formula; symmetry; system; method; remark; result; measured
La₃GdPt₄Bi₄; P4̄3m; -; SevenNet-0+D3(BJ) (machine-learned potential); -; "transverse speed of sound in a polycrystal 1.526 km/s; elastic Debye temperature 171.3 K"; -
HfSi₂N₄; Pm; -; PBE; -; "density 5.502 g/cm³; mean distance to the nearest neighbour 1.785 Å; lattice constant a 7.946 Å; lattice constant b 3.080 Å; lattice constant c 7.979 Å; β of the conventional cell 116.0 °"; -
MgHgZnTe₃; P3m1; -; PBEsol; -; lowest optical phonon at the zone centre (negative if imaginary) 24.63 cm⁻¹; -
tetragonal FeTe; -; 2D sheet, 1-layer; PBE+D3(BJ); doubtful; "density of states within about 0.2 eV of the Fermi level 0.487 states/eV per atom; spin polarisation near the Fermi level 5.48 %"; -
TaWTi2N4; P3m1; O substituting for N (site 8 of 8), 4.17% O; PBEsol; -; density of states within about 0.4 eV of the Fermi level 0.393 states/eV per atom; -
ZnCdTi₃O₈; R3m; -; PBEsol; -; volume 11.9 Å³ per atom; -
ZrTa2Au; Ama2; -; RPBE; -; density of states within about 0.4 eV of the Fermi level 0.792 states/eV per atom; -
Bi₄Se₃SI₄; Pm; -; LDA; -; "hole mass (harmonic mean over directions) 0.566 m_e; shear modulus (Hill average) 10.85 GPa; Young's modulus (Hill average) 28.49 GPa; highest zone-centre vibration of the computed cell 270.3 cm⁻¹; Poisson's ratio (Hill average) 0.314; longitudinal speed of sound in a polycrystal 2.344 km/s"; -
Sn₃PbS₄; Pm3̄m; -; vdW-DF2; -; formation energy -0.73 eV per atom; -
CoPdNi(112̄0) surface; P3m1; 6.5 Å thick layer; revPBE; -; work function 4.05 eV; -
Hg₂MgS₂Se(100) surface; I4̄m2; 8.4 Å thick layer; PBEsol; -; "mean distance to the nearest neighbour 2.478 Å; distance between the film's outermost nuclei 6.813 Å; shortest distance between two atoms 2.402 Å"; -
Hg₄GaVO₈; F222; neutral interstitial Cu atom (Cuᵢ), 28-atom supercell, referenced to the pure elements; PBE; doubtful: it includes the strain energy of another functional's geometry; formation energy 1.25 eV; -
LiBeIrCu(110) surface; F4̄3m; 5.9 Å thick layer; SevenNet-l3i5 (machine-learned potential); -; surface energy 1.33 J/m²; -
Li₄RhH₄; I4/m; -; PBEsol; -; formation energy -0.44 eV per atom; -
GeSi₃; Pmm2; P substituting for Si (P_{Si}) (site 2 of 3), +1% biaxial strain in the (100) plane (cubic {110}), 1 in 24 substituted; PBE; doubtful; substitution energy 0.40 eV; -
Ti₃Al₅; Pmmm; neutral Al vacancy defect (Vac_{Al}) (site 2 of 4), 32-atom supercell; PBE; -; density of states within about 0.4 eV of the Fermi level 0.637 states/eV per atom; -
Li4NI; R-3m; neutral I vacancy, 24-atom cell, from the pure elements; SevenNet-0 (machine-learned potential); -; formation energy 2.95 eV; -
rock-salt AgCl(001) surface; -; 11.2 Å thick layer; PBE; -; surface energy 0.12 J/m²; -
Fe₂AsI; P4mm; -; LDA; doubtful: it includes the strain energy of another functional's geometry; formation energy 0.03 eV per atom; -
Nb₂O₅(010) surface; Pmmn; 12.9 Å thick layer; PW91; doubtful: it includes the strain energy of another functional's geometry; surface energy 0.63 J/m²; -
HfTiN; Cmmm; -; PBEsol; -; formation energy -1.44 eV per atom; -
GeSi₅C₆; P3m1; neutral C antisite on the Ge site (C_{Ge}), 48-atom supercell, referenced to the pure elements; PBE; -; formation energy 2.06 eV; -
Pd; Fm3̄m; -; PBE; -; "lattice constant a 3.946 Å; density 11.50 g/cm³; mean distance to the nearest neighbour 2.790 Å; mean distance from Pd to its 12 nearest neighbours 2.790 Å"; a = 3.891 Å, density = 12.02 g/cm³ (at STP)
MgMnO₂; C2/m; neutral Mn antisite on the Mg site (Mn_{Mg}), 32-atom supercell; r²SCAN; -; "mean outward shift of the defect site's first shell of neighbours 0.059 Å; largest shift of a host atom 0.062 Å"; -